Simulation summary

Compound & Space group & expt. & Theory & Rigidity modulus [GPa] & Modulus of elasticity [GPa] & Poisson ratio & Density [g cm⁻³] & Modulus of hydrostatic compression [GPa] & Universal elastic anisotropy index \\
\hline
MgO2 & Pa-3 & density = 3.3 g/cm³ & r2SCAN & 93.7 & 231 & 0.23 & 3.31 & 143 & 0.00 \\
YRh3 & No. 166 & - & r2SCAN & 58.0 & 157 & 0.35 & 9.65 & 180 & 1.4 \\
LaY6Al2 & No. 12 & - & r2SCAN & 28.1 & 69.7 & 0.24 & 4.46 & 44.8 & 0.94 \\
Ti2TaRu3 & No. 123 & - & r2SCAN & 109 & 284 & 0.30 & 10.8 & 241 & 0.12 \\